DFT results

r²SCAN gives a Zn atom (bonded to 4 O; 3.35 Å from the defect) at interstitial H (charge -1; as a hydroxyl; nearest metals Zn at 2.5 Å, Ga at 2.6 Å, Zn at 2.6 Å, Ga at 2.8 Å and In at 2.8 Å) in InGaZnO<sub>4</sub> (amorphous, quench rate = 270 K/ps) (remark: such values missed their lab check; a learned potential made the glass; it may ionize in a larger cell; metals trap two of the electrons, and in HSE06 such forms are almost never as stable as charge +1) a ⁶⁷Zn NMR quadrupolar coupling parameter C_Q of 19.2 MHz and an EFG asymmetry parameter η of 0.71.